{"compound": "Sr2Zn3HgAl4", "space_group": "Amm2", "method": "SCAN", "remark": "doubtful: it includes the strain energy of another functional's geometry", "energy of mixing from SrZn2Al2 and SrHg2Al2 in the I4/mmm structure [meV/atom]": -6.922}